crystal	symmetry	theory	ordinary refractive index at 589 nm	n (E ∥ c, λ = 589 nm)
Sm2O2Te	I4/mmm, no. 139	r²SCAN shifted to the HSE06 gap	2.77	2.46